Simulation summary

Crystal & System & Method & Remark & Result \\
\hline
amorphous InGaZnO4 (a-InGaZnO4) & Ga atom (bonded to 4 O; 3.98 Å from the defect) at interstitial H (charge +1; as a hydroxyl; nearest metals Zn at 2.3 Å, Zn at 2.6 Å, Zn at 2.6 Å, Zn at 2.7 Å and Ga at 2.8 Å) & r2SCAN & such values missed their lab check; a learned potential made the glass & C_Q(⁷¹Ga) -28.8 MHz; asymmetry parameter η of the electric field gradient tensor 0.80 \\
amorphous In-Ga-Zn-O (In:Ga:Zn = 2:1:1) & Ga atom (bonded to 4 O at 1.80 to 1.89 Å), quenched, defect-free, sample ID 3 & r2SCAN with semicore states & such values missed their lab check; a learned potential made the glass & C_Q(⁷¹Ga) 20.2 MHz \\
amorphous In-Ga-Zn oxide (In:Ga:Zn = 1:3:6) & Ga atom (bonded to 4 O at 1.82 to 1.87 Å), defect-free, quenched sample 1 & r2SCAN with semicore states & such values missed their lab check; a learned potential made the glass & C_Q(⁷¹Ga) 26.3 MHz \\
amorphous In-Ga-Zn oxide (In:Ga:Zn = 1:4:1) & Ga atom (bonded to 4 O; to 5 O without the defect; 2.12 Å from the defect) at an O vacancy holding one H (charge +1; as H on metal; the missing O was bonded to 3 Ga; nearest metals Ga at 1.8 Å, Ga at 2.0 Å, Ga at 2.1 Å, Ga at 2.8 Å and Ga at 3.4 Å) & r2SCAN & such values missed their lab check; a learned potential made the glass & C_Q(⁷¹Ga) -20.5 MHz; asymmetry parameter η of the electric field gradient tensor 0.11 \\